Calculations on an unsupported 4-cation-layer (101) slab cleaved from ferroelectric o-Hf0.5Zr0.5O2 (Pca21) (polarization along c, alternating Hf and Zr planes, 1×2 supercell, 1 O²⁻ moved from the negative to the positive surface per 74 Å² cell) with LDA on r2SCAN+rVV10 geometries (remark: not checked against measurements; it may have no barrier to the lower form; only metastable) yield a ΔE_vac (P+ surface minus P− surface) of 0.03 eV.